HSE06 gives an O vacancy with added S near the interface of orthorhombic Hf0.5Zr0.5O2(100) on amorphous SiO2 (0.3 Å into the orthorhombic Hf0.5Zr0.5O2 from interface 1) (remark: one site in one model; this method missed its lab check) an isotropic Zr-91 hyperfine coupling of the atom with the most spin (charge state -1) of 120.0 MHz.